Relaxed structures from a DFT study of these cases:
- Si on Hf's site with added H near the interface of amorphous HfO2 on amorphous InGaZnO4
- Si on Hf's site near the interface of amorphous HfO2 on amorphous InGaZnO4

They can include metastable forms and reference structures, such as a clean host or a free molecule. Learned potentials proposed many of the starting structures, and made any amorphous part.

A periodic cell (Ga20HHf39In20O160SiZn20, charge +1), relaxed in r2SCAN:
261
Lattice="11 0 0 0 11 0 0 0 26.3517" pbc="T T T"
O 7.864 1.021 0.063
O 6.04 8.39 0.123
In 1.717 9.304 0.25
O 4.369 5.696 0.449
O 5.161 0.085 0.466
Ga 0.871 4.331 0.722
O 3.433 8.261 0.68
In 9.508 2.171 0.889
O 10.36 5.576 0.877
Zn 5.215 2.018 1.01
O 0.216 7.949 1.13
O 7.621 9.776 1.546
Zn 6.978 7.519 1.621
O 7.18 5.447 1.7
In 4.828 9.578 1.833
In 1.877 1.05 1.911
In 9.694 9.574 1.866
O 0.738 10.302 1.855
O 0.752 2.852 1.995
O 1.835 5.374 1.99
Zn 7.257 0.604 2.064
O 3.651 2.163 2.212
Ga 8.995 5.524 2.249
In 3.635 6.606 2.212
O 6.623 2.444 2.341
O 8.797 7.472 2.303
Ga 0.664 6.784 2.5
O 9.247 0.88 2.652
O 9.223 3.676 2.656
O 5.348 7.763 2.796
O 3.193 10.457 2.849
Zn 2.943 3.784 2.909
Zn 6.178 4.227 2.899
O 1.99 7.846 3.158
O 5.84 10.888 3.402
O 4.5 4.905 3.473
O 10.458 5.947 3.648
Ga 1.601 9.638 3.599
Zn 4.212 0.948 3.737
Zn 8.13 2.466 3.832
In 0.102 3.862 3.796
O 10.34 9.333 3.936
O 1.231 0.653 4.105
O 7.659 6.031 4.519
In 9.123 7.642 4.515
In 10.201 0.425 4.608
O 1.993 4.02 4.601
In 5.779 7.221 4.761
Ga 6.84 10.419 4.845
O 6.776 3.299 5.029
O 3.659 6.841 4.997
O 7.29 8.689 4.992
O 8.181 0.714 5.239
O 10.219 2.679 5.23
O 3.741 1.768 5.414
O 2.043 9.477 5.466
In 3.657 4.819 5.555
Ga 7.276 4.848 5.874
In 2.01 0.689 6.12
Zn 5.449 2.19 6.062
Ga 2.986 8.056 6.15
O 5.986 0.146 6.325
O 5.643 5.621 6.321
O 9.943 7.597 6.452
O 10.963 10.838 6.534
O 4.752 8.542 6.684
Zn 0.385 8.899 6.78
Ga 10.646 3.144 6.964
Ga 7.767 1.024 7.092
O 0.085 4.861 7.447
O 8.368 4.943 7.355
O 1.828 7.535 7.474
Ga 4.875 10.202 7.465
O 3.273 4.51 7.59
Ga 9.755 6.19 7.577
O 1.006 2.01 7.665
O 6.481 2.285 7.721
Zn 5.578 7.041 7.673
O 3.148 10.804 7.747
O 9.206 2.237 7.78
Zn 1.763 5.686 8.06
O 8.505 10.692 8.141
In 10.423 0.537 8.509
O 7.23 7.319 8.613
In 7.807 3.539 8.915
O 0.6 9.714 8.908
O 5.8 10.447 9.003
Zn 2.018 2.447 9.225
Ga 4.257 4.601 9.209
O 4.519 6.549 9.198
In 7.579 9.22 9.225
O 10.197 6.846 9.29
Ga 2.399 10.105 9.313
Zn 5.594 1.411 9.414
O 3.953 2.732 9.628
O 6.094 4.53 9.913
O 3.678 9.004 10.03
O 2.523 5.441 10.112
Ga 10.875 8.444 10.072
O 7.251 1.998 10.317
O 2.215 0.614 10.359
O 9.116 4.055 10.464
In 6.328 6.62 10.473
Ga 3.166 7.23 10.506
O 10.097 1.059 10.552
Ga 9.643 5.775 10.745
O 9.253 9.19 10.671
O 1.02 3.02 10.818
O 1.422 8.075 11.024
O 6.516 8.764 11.075
Ga 4.969 9.812 11.191
O 5.259 0.622 11.312
In 8.287 0.513 11.367
Ga 1.65 4.573 11.534
O 8.156 6.506 11.516
Zn 0.715 0.61 11.581
In 3.603 1.766 11.566
O 0.15 5.698 11.739
Zn 6.882 3.217 11.793
O 4.532 6.696 11.832
In 10.083 3.063 12.132
O 3.342 3.734 12.365
In 8.479 8.439 12.587
O 0.322 10.033 12.612
Ga 4.402 5.164 12.8
O 4.253 9.376 12.842
O 8.201 2.095 12.865
Ga 1.036 8.388 12.944
O 6.075 4.384 13.072
O 7.893 10.454 13.104
O 0.297 1.721 13.24
O 2.993 1.059 13.429
O 1.161 4.192 13.397
O 9.41 4.663 13.422
O 1.957 6.814 13.396
Zn 7.697 5.6 13.481
O 10.308 7.649 13.476
Zn 5.464 8.103 13.525
O 7.167 7.432 13.826
Hf 0.017 5.778 13.931
Hf 1.974 2.588 14.21
Zn 10.857 10.981 14.16
Zn 3.333 10.297 14.281
Hf 7.662 0.911 14.584
O 4.143 5.527 14.615
O 1.839 8.929 14.819
O 6.06 2.237 15.106
Hf 2.852 7.146 15.228
O 4.646 8.114 15.339
O 9.363 0.406 15.362
Hf 5.404 4.128 15.396
O 7.278 4.948 15.467
O 3.558 2.941 15.724
O 1.31 5.774 15.686
O 0.931 0.239 15.763
O 9.072 2.944 15.835
O 6.497 10.791 15.815
O 0.932 2.757 15.862
O 9.688 5.75 15.882
H 9.147 6.563 15.86
O 3.939 10.613 16.112
Si 8.608 4.414 16.262
Hf 4.862 1.264 16.528
Hf 10.472 1.527 16.705
Hf 5.692 9.111 16.741
Hf 1.065 9.584 16.846
O 7.392 8.023 16.948
O 10.591 8.043 17.104
O 2.268 7.732 17.16
O 5.454 4.342 17.365
Hf 2.002 3.357 17.479
Hf 0.607 6.293 17.515
O 0.044 4.198 17.639
O 8.279 4.676 17.826
O 10.415 10.552 17.823
O 4.978 7.412 17.939
O 6.007 1.473 18.11
O 3.574 2.204 18.221
Hf 6.567 6.166 18.211
Hf 8.917 8.706 18.186
O 9.353 1.958 18.335
O 2.258 10.168 18.287
O 1.096 1.84 18.399
O 2.176 5.201 18.549
O 5.096 9.895 18.592
O 7.915 10.362 18.662
Hf 3.474 8.461 19.035
Hf 5.259 3.202 19.215
Hf 9.857 3.788 19.248
O 8.02 7.155 19.236
O 10.549 6.011 19.312
Hf 9.592 0.409 19.628
Hf 2.584 0.759 19.63
O 1.587 7.737 19.697
Hf 6.295 0.18 19.824
O 5.751 5.309 19.756
O 9.931 8.781 19.994
O 6.846 2.541 20.238
O 4.567 1.248 20.369
O 8.58 4.752 20.436
Hf 1.375 5.736 20.42
O 0.462 0.125 20.543
O 0.479 3.952 20.639
O 2.974 9.91 20.601
O 4.193 7.568 20.691
O 9.682 2.214 20.771
O 4.114 3.791 20.789
Hf 9.225 6.64 20.897
O 8.09 0.159 20.993
Hf 0.705 9.099 21.069
O 2.257 1.915 21.311
O 5.974 9.855 21.484
Hf 4.636 5.686 21.63
Hf 7.603 3.555 21.794
O 0.13 6.927 21.761
Hf 0.378 2.184 21.859
O 7.922 7.773 21.905
O 2.519 5.885 22.025
Hf 4.117 2.295 22.317
O 6.483 5.174 22.291
Hf 4.144 9.18 22.269
Hf 7.885 9.732 22.432
O 2.04 8.652 22.588
O 10.085 9.508 22.564
O 4.019 0.189 22.831
O 8.906 5.478 22.812
O 6.149 2.415 22.884
O 5.067 7.347 23.105
O 4.129 4.254 23.219
O 8.707 2.82 23.332
O 0.603 0.769 23.437
O 0.398 3.359 23.496
Hf 1.507 6.936 23.482
Hf 7.229 6.67 23.567
O 8.504 0.037 24.035
O 7.226 8.707 24.139
O 3.238 2.079 24.277
Hf 9.676 4.379 24.378
Hf 10.393 10.386 24.389
O 3.929 9.234 24.506
O 6.106 0.267 24.562
Hf 7.262 1.976 24.606
O 0.07 5.988 24.601
O 2.938 6.318 24.718
Hf 4.105 0.211 24.867
O 5.875 5.803 24.901
O 0.602 8.59 24.896
Hf 1.19 2.035 24.99
Hf 3.99 4.333 25.188
O 8.495 6.297 25.221
Hf 4.574 7.399 25.335
O 5.551 3.034 25.725
O 8.228 3.574 25.671
Hf 7.264 9.995 25.796
O 10.774 0.782 25.907
O 10.749 3.316 25.924
Hf 10.143 7.244 25.886
O 9.291 9.213 25.923
O 2.254 3.661 26.012
O 2.364 0.367 26.112
Zn 6.845 4.815 26.268

A periodic cell (Ga20HHf39In20O160SiZn20, charge +3), relaxed in HSE06:
261
Lattice="11 0 0 0 11 0 0 0 26.3517" pbc="T T T"
O 8.097 1.144 0.026
O 6.206 8.505 0.17
In 1.759 9.381 0.354
O 5.259 0.172 0.539
O 4.411 5.863 0.527
Ga 0.888 4.363 0.71
O 10.38 5.619 0.763
O 3.511 8.407 0.778
Zn 5.243 2.125 1.05
In 9.73 2.09 1.023
O 0.222 7.987 1.118
O 7.822 9.914 1.488
O 7.251 5.479 1.589
Zn 6.992 7.504 1.67
In 9.767 9.492 1.95
In 4.898 9.687 1.924
O 0.762 10.338 1.935
In 1.927 1.076 2.038
O 0.763 2.854 1.981
O 1.85 5.427 1.96
Zn 7.331 0.692 2.061
Ga 9.053 5.556 2.171
O 3.668 2.203 2.262
In 3.655 6.687 2.333
O 6.646 2.497 2.396
O 8.801 7.493 2.357
Ga 0.689 6.822 2.497
O 9.278 3.735 2.617
O 9.255 0.988 2.801
Zn 6.227 4.319 2.845
O 5.391 7.839 2.834
Zn 2.989 3.858 2.888
O 3.228 10.51 2.92
O 1.997 7.901 3.138
O 5.916 10.929 3.43
O 4.538 4.969 3.475
O 10.48 5.972 3.608
Ga 1.635 9.68 3.66
Zn 4.283 1.01 3.778
In 0.104 3.889 3.806
Zn 8.179 2.547 3.878
O 10.324 9.315 4.002
O 1.194 0.684 4.159
O 1.998 4.086 4.547
O 7.598 6.03 4.523
In 9.095 7.609 4.563
In 10.168 0.407 4.685
In 5.77 7.253 4.821
Ga 6.841 10.409 4.91
O 3.654 6.912 4.96
O 7.277 8.679 5.029
O 6.794 3.288 5.093
O 10.153 2.742 5.218
O 8.17 0.652 5.361
O 3.728 1.785 5.441
In 3.609 4.902 5.544
O 2.062 9.523 5.484
Ga 7.216 4.868 5.895
In 1.99 0.717 6.141
Zn 5.444 2.181 6.073
Ga 2.947 8.074 6.167
O 5.93 0.069 6.387
O 5.589 5.66 6.356
O 9.857 7.56 6.513
O 10.934 10.82 6.581
O 4.681 8.506 6.801
Zn 0.306 8.878 6.82
Ga 10.549 3.159 6.966
Ga 7.681 0.94 7.177
O 8.316 4.944 7.363
O 1.729 7.532 7.402
O 3.184 4.613 7.545
O 0.002 4.843 7.543
Ga 4.787 10.184 7.538
O 0.916 2.028 7.621
Ga 9.692 6.172 7.66
O 6.398 2.21 7.753
O 9.148 2.212 7.805
Zn 5.46 6.999 7.816
O 3.076 10.845 7.768
Zn 1.662 5.739 8.172
O 8.404 10.659 8.276
In 10.338 0.515 8.534
O 7.057 7.308 8.824
In 7.735 3.499 8.851
O 0.445 9.668 8.931
Zn 1.897 2.54 9.146
Ga 4.285 4.571 9.051
O 5.652 10.431 9.126
O 4.358 6.465 9.348
Ga 2.223 10.18 9.287
O 10.026 6.818 9.427
In 7.429 9.205 9.384
Zn 5.453 1.502 9.472
O 3.801 2.833 9.556
O 6.074 4.551 9.623
O 3.452 9.026 9.975
Ga 10.694 8.477 10.148
O 2.053 5.733 10.16
O 1.927 0.67 10.303
O 7.191 1.972 10.292
O 10.052 1.119 10.583
O 8.806 4.093 10.587
In 6.152 6.525 10.627
Ga 2.963 7.309 10.561
O 9.088 9.206 10.742
O 1.135 3.159 10.861
Ga 9.392 5.822 10.867
Ga 4.78 9.986 11.022
O 4.862 0.824 11.237
O 1.172 8.095 11.168
O 6.284 8.819 11.223
In 8.221 0.623 11.445
In 3.228 2.013 11.52
In 10.239 3.023 11.743
Zn 6.88 3.345 11.7
Ga 1.557 4.809 11.704
O 8.003 6.637 11.717
Zn 0.644 0.425 11.764
O 4.27 6.893 11.946
O 10.698 5.227 12.007
O 3.211 4.012 12.209
O 6.051 4.895 12.434
In 8.394 8.499 12.725
O 4.025 9.607 12.672
O 10.97 9.908 12.686
Ga 4.305 5.278 12.821
O 7.598 2.06 12.964
Ga 0.751 8.266 13.024
O 8.037 10.514 13.148
O 2.351 1.109 13.172
Zn 5.24 8.275 13.207
O 10.625 1.679 13.257
O 1.683 6.528 13.308
Zn 7.285 5.882 13.642
O 10.11 7.455 13.573
O 0.864 3.958 13.72
Zn 3.056 10.429 14.012
Zn 10.091 10.852 14.046
O 8.846 4.728 14.109
O 6.912 7.774 14.11
Hf 10.777 5.583 14.205
Hf 1.334 2.22 14.51
Hf 7.339 1.006 14.648
O 3.991 5.394 14.636
O 1.681 8.834 14.656
Hf 2.7 7.056 15.05
O 4.442 8.035 15.071
O 6.696 4.756 15.314
O 0.536 0.422 15.439
O 5.615 1.976 15.381
O 6.149 10.478 15.509
O 8.88 0.096 15.565
O 3.002 2.913 15.558
Hf 4.855 3.83 15.628
O 8.454 2.584 15.675
Si 8.239 4.214 15.65
O 1.081 5.996 15.789
O 3.082 10.864 15.891
O 9.719 5.007 16.113
Hf 6.001 8.543 16.185
O 0.56 2.781 16.416
Hf 10.025 1.407 16.624
Hf 1.324 9.893 16.631
Hf 4.813 0.485 16.766
O 7.744 7.851 16.941
O 2.463 7.814 17.039
O 10.772 8.336 17.114
O 7.666 4.354 17.405
O 10.136 5.213 17.45
Hf 2.294 3.164 17.525
O 4.471 3.984 17.51
Hf 0.736 6.665 17.668
O 5.325 7.205 17.729
O 4.989 9.672 17.691
O 10.627 10.808 17.782
H 8.148 3.783 18.025
O 6.079 1.313 18.161
O 3.581 1.685 18.169
Hf 9.074 8.848 18.162
Hf 6.944 6.183 18.285
O 2.313 10.179 18.331
O 9.537 2.178 18.391
O 1.854 4.921 18.432
Hf 3.617 8.354 18.745
O 8.129 10.524 18.676
O 1.244 2.234 18.98
Hf 5.343 3.048 19.209
Hf 10.655 3.759 19.314
O 8.323 7.204 19.306
O 10.886 5.988 19.45
O 1.614 7.811 19.474
O 6.05 5.065 19.612
Hf 9.979 0.492 19.675
Hf 2.791 0.649 19.782
O 10.087 9.125 19.918
Hf 6.729 0.423 19.959
O 3.797 6.676 20.006
O 8.928 4.566 20.141
O 7.081 2.481 20.185
O 4.805 1.252 20.424
Hf 1.831 5.913 20.419
O 3.655 9.713 20.376
O 0.827 0.069 20.598
O 10.134 2.262 20.762
O 4.237 3.703 20.759
O 0.858 4.134 20.929
Hf 9.489 6.421 20.908
O 8.48 0.269 21.067
Hf 0.76 9.066 21.075
O 6.32 9.916 21.384
O 2.55 1.815 21.5
Hf 4.79 5.57 21.548
Hf 7.937 3.567 21.701
O 0.372 7.028 21.724
O 8.319 7.73 21.935
Hf 0.714 2.308 21.988
O 6.723 5.16 22.172
O 2.727 5.892 22.186
Hf 4.444 9.302 22.267
Hf 4.372 2.298 22.398
O 2.33 8.726 22.426
Hf 8.166 9.695 22.382
O 5.31 7.399 22.489
O 9.153 5.275 22.595
O 10.337 9.52 22.581
O 6.473 2.432 22.819
O 4.33 0.21 22.884
O 9.097 2.74 23.188
O 4.368 4.237 23.226
Hf 7.287 6.729 23.445
O 0.787 0.825 23.516
Hf 1.732 7.062 23.481
O 0.696 3.416 23.635
O 8.683 0.037 24.001
O 7.248 8.785 24.015
O 3.421 2.056 24.347
Hf 9.875 4.394 24.311
Hf 10.596 10.422 24.419
Hf 7.638 1.926 24.456
O 0.256 6.056 24.512
O 4.172 9.226 24.486
O 6.274 0.391 24.661
O 3.124 6.449 24.73
O 5.917 6.043 24.853
O 0.808 8.67 24.907
Hf 4.277 0.219 24.96
O 8.676 6.38 24.95
Hf 1.369 2.034 25.091
Hf 4.027 4.478 25.198
O 8.202 3.726 25.286
Hf 4.665 7.511 25.586
Hf 10.266 7.277 25.771
O 9.402 9.197 25.791
Hf 7.446 10.048 25.774
O 5.495 3.326 25.927
O 10.766 3.282 25.942
O 10.96 0.734 25.974
O 2.315 3.746 26.025
O 2.515 0.364 26.178
Zn 6.867 4.809 26.163

A periodic cell (Ga20HHf39In20O160SiZn20, charge +3), relaxed in HSE06:
261
Lattice="11 0 0 0 11 0 0 0 26.3517" pbc="T T T"
O 8.093 1.147 0.018
O 6.211 8.499 0.179
In 1.765 9.372 0.356
O 5.267 0.161 0.526
O 4.418 5.851 0.529
Ga 0.892 4.363 0.707
O 10.382 5.616 0.76
O 3.516 8.397 0.776
Zn 5.254 2.118 1.048
In 9.727 2.095 1.019
O 0.226 7.984 1.117
O 7.821 9.921 1.488
O 7.249 5.468 1.605
Zn 6.989 7.49 1.679
In 9.767 9.493 1.944
In 4.902 9.682 1.92
O 0.762 10.336 1.927
In 1.926 1.074 2.027
O 0.767 2.853 1.973
O 1.853 5.426 1.958
Zn 7.338 0.694 2.072
O 3.671 2.197 2.248
Ga 9.056 5.553 2.168
In 3.659 6.679 2.339
O 8.803 7.492 2.347
O 6.655 2.494 2.389
Ga 0.691 6.819 2.496
O 9.282 3.731 2.61
O 9.265 0.984 2.794
O 5.39 7.837 2.838
Zn 2.993 3.848 2.886
Zn 6.241 4.307 2.891
O 3.227 10.507 2.906
O 1.998 7.901 3.131
O 5.912 10.928 3.422
O 4.534 4.962 3.478
O 10.478 5.969 3.603
Ga 1.636 9.68 3.654
Zn 4.277 1.005 3.771
In 0.106 3.886 3.799
Zn 8.196 2.543 3.889
O 10.325 9.313 3.994
O 1.196 0.686 4.149
O 1.997 4.079 4.541
O 7.59 6.039 4.518
In 9.095 7.61 4.557
In 10.171 0.402 4.68
In 5.765 7.267 4.832
Ga 6.841 10.412 4.901
O 3.647 6.915 4.952
O 7.282 8.685 5.02
O 6.783 3.308 5.067
O 10.145 2.747 5.21
O 8.168 0.663 5.347
O 3.729 1.786 5.431
In 3.601 4.906 5.54
O 2.063 9.526 5.475
Ga 7.211 4.879 5.892
In 1.99 0.72 6.135
Zn 5.446 2.183 6.061
Ga 2.941 8.076 6.162
O 5.929 0.066 6.376
O 5.583 5.667 6.352
O 9.859 7.562 6.504
O 10.934 10.823 6.573
O 4.681 8.503 6.79
Zn 0.303 8.88 6.823
Ga 10.547 3.166 6.959
Ga 7.681 0.933 7.169
O 8.331 4.94 7.341
O 1.727 7.538 7.401
O 3.169 4.623 7.536
O 0.004 4.847 7.545
Ga 4.788 10.182 7.529
O 0.915 2.034 7.608
O 6.402 2.205 7.736
Ga 9.695 6.177 7.654
O 9.15 2.211 7.796
Zn 5.446 6.996 7.822
O 3.075 10.84 7.756
Zn 1.657 5.749 8.192
O 8.406 10.654 8.264
In 10.337 0.519 8.528
In 7.737 3.499 8.835
O 7.049 7.318 8.814
O 0.438 9.673 8.923
Ga 4.289 4.573 9.025
Zn 1.897 2.554 9.132
O 5.65 10.436 9.116
Ga 2.22 10.182 9.276
O 4.34 6.465 9.357
O 10.019 6.833 9.418
In 7.423 9.21 9.385
Zn 5.452 1.51 9.46
O 3.801 2.841 9.543
O 6.081 4.572 9.524
O 3.443 9.032 9.975
Ga 10.68 8.493 10.149
O 2.027 5.744 10.177
O 1.92 0.681 10.277
O 7.189 1.981 10.288
O 10.044 1.123 10.578
O 8.798 4.107 10.569
In 6.144 6.523 10.611
Ga 2.943 7.318 10.574
O 9.076 9.225 10.746
O 1.141 3.166 10.856
Ga 9.388 5.835 10.861
Ga 4.772 9.995 11.017
O 4.855 0.835 11.22
O 1.157 8.113 11.167
O 6.271 8.823 11.22
In 8.21 0.624 11.448
In 3.222 2.02 11.507
Zn 0.651 0.43 11.748
In 10.236 3.031 11.703
Zn 6.869 3.348 11.702
Ga 1.549 4.815 11.732
O 8.005 6.658 11.705
O 10.677 5.228 12.008
O 4.229 6.919 11.964
O 3.215 4.009 12.214
O 6.027 4.955 12.28
In 8.373 8.497 12.737
O 4.029 9.64 12.676
O 10.971 9.926 12.674
Ga 4.302 5.29 12.81
O 7.557 2.06 12.962
Ga 0.734 8.278 13.025
O 2.314 1.102 13.143
Zn 5.221 8.281 13.199
O 8.028 10.519 13.155
O 10.58 1.711 13.254
O 1.67 6.545 13.3
Zn 7.239 5.861 13.6
O 10.102 7.476 13.587
O 0.878 3.983 13.692
Zn 3.03 10.434 14.007
Zn 10.047 10.863 14.005
O 6.884 7.753 14.114
O 8.829 4.826 14.154
Hf 10.763 5.591 14.218
Hf 1.299 2.231 14.475
O 3.973 5.399 14.626
Hf 7.291 1.058 14.665
O 1.664 8.846 14.663
O 6.606 4.459 14.976
Hf 2.694 7.061 15.034
O 4.416 8.065 15.059
O 0.491 0.407 15.423
O 5.525 1.926 15.39
O 8.859 0.129 15.545
O 6.138 10.49 15.539
O 2.949 2.908 15.561
Hf 4.813 3.813 15.625
O 8.393 2.605 15.728
Si 8.158 4.264 15.66
O 1.08 6.014 15.786
O 3.05 10.87 15.894
O 9.813 4.874 16.105
Hf 5.979 8.556 16.182
O 0.514 2.765 16.347
Hf 9.997 1.411 16.575
Hf 1.316 9.903 16.624
Hf 4.777 0.488 16.778
O 2.456 7.809 17.039
O 7.724 7.937 16.963
O 7.567 4.769 17.148
O 10.772 8.358 17.138
O 10.222 5.126 17.432
Hf 2.232 3.148 17.517
O 4.437 3.941 17.523
Hf 0.731 6.663 17.659
O 5.294 7.214 17.706
O 4.968 9.678 17.708
O 10.596 10.877 17.796
O 6.043 1.325 18.17
O 3.485 1.67 18.224
Hf 9.063 8.867 18.164
Hf 6.947 6.206 18.298
O 2.297 10.164 18.343
O 9.318 2.214 18.395
O 1.865 4.926 18.44
H 8.391 2.439 18.598
Hf 3.625 8.329 18.718
O 8.121 10.549 18.695
O 0.995 2.285 18.864
Hf 5.333 3.074 19.21
Hf 10.634 3.836 19.303
O 8.394 7.237 19.302
O 10.886 6.008 19.455
O 1.617 7.814 19.492
O 6.038 5.045 19.625
Hf 10.013 0.435 19.726
Hf 2.854 0.557 19.835
O 10.105 9.219 19.928
Hf 6.725 0.412 19.977
O 3.806 6.672 20.007
O 7.135 2.477 20.124
O 8.909 4.593 20.162
O 4.827 1.249 20.448
Hf 1.841 5.919 20.413
O 3.686 9.697 20.38
O 0.865 0.072 20.625
O 10.111 2.26 20.744
O 4.233 3.698 20.771
O 0.836 4.153 20.923
Hf 9.488 6.428 20.92
O 8.475 0.269 21.09
Hf 0.773 9.052 21.093
O 6.32 9.911 21.403
O 2.541 1.841 21.452
Hf 4.799 5.561 21.543
Hf 7.937 3.564 21.698
O 0.37 7.038 21.732
O 8.313 7.732 21.94
Hf 0.702 2.318 21.966
O 6.721 5.151 22.181
O 2.727 5.888 22.185
Hf 4.458 9.282 22.291
Hf 4.363 2.298 22.399
O 2.345 8.72 22.432
Hf 8.164 9.694 22.402
O 5.318 7.386 22.5
O 9.138 5.283 22.613
O 10.338 9.518 22.588
O 6.469 2.421 22.786
O 4.299 0.203 22.877
O 9.087 2.743 23.191
O 4.37 4.234 23.23
O 0.779 0.832 23.502
Hf 7.295 6.714 23.452
Hf 1.738 7.052 23.489
O 0.688 3.418 23.621
O 8.682 0.037 24.01
O 7.247 8.778 24.028
O 3.414 2.054 24.339
Hf 9.87 4.396 24.319
Hf 10.597 10.426 24.424
Hf 7.626 1.93 24.457
O 0.259 6.055 24.514
O 4.187 9.218 24.488
O 6.267 0.392 24.645
O 3.132 6.444 24.732
O 5.925 6.031 24.86
O 0.812 8.67 24.907
Hf 4.271 0.216 24.957
O 8.679 6.378 24.962
Hf 1.363 2.039 25.077
Hf 4.034 4.472 25.2
O 8.198 3.726 25.291
Hf 4.676 7.502 25.593
Hf 10.269 7.28 25.773
O 9.403 9.201 25.797
Hf 7.44 10.053 25.779
O 5.504 3.303 25.909
O 10.767 3.284 25.937
O 10.961 0.742 25.969
O 2.315 3.747 26.015
O 2.514 0.357 26.168
Zn 6.862 4.796 26.184
